Calculated properties

HISS predicts that a Si dangling bond (backed by two Ge and one Si) with Sb in place of the Si near the interface of HfO2/SiO2 on Si0.75Ge0.25(001) strained to Si (interface 4: lower (001) face of Si0.75Ge0.25 abutting SiO2, 0.6 Å into Si0.75Ge0.25) (remark: one site in one model; shallow levels aren't counted) has a defect charge q stable over the whole Si0.75Ge0.25 bandgap of 0.00 e.